Simulation summary

r2SCAN+rVV10 run on stannite Cu₂ZnSiTe₄ finished: bulk over shear modulus = 2.14, longitudinal sound speed = 4.09 km/s, transverse sound speed = 2.20 km/s, mean sound speed = 2.45 km/s, Debye temperature = 246 K, minimum lattice thermal conductivity = 0.54 W/(m K)
r2SCAN+rVV10 run on C8H6FNO in P21 finished: elastic constant (C44) = 5.3 GPa, elastic constant (C55) = 5.1 GPa, elastic constant (C66) = 6.5 GPa, elastic constant (C15) = -2.3 GPa, elastic constant (C25) = -2.3 GPa, elastic constant (C35) = -5.2 GPa
r2SCAN+rVV10 run on gallium bismide (GaBi) in Fmmm finished: permittivity at 633 nm (ε1) = -34, permittivity at 633 nm (ε2) = 32
r2SCAN run on BaCaZr2O6 in Cmmm finished: electron mass (along c) = 0.39 m_e, electron mass (along a) = 0.45 m_e, electron mass (along b) = 1.8 m_e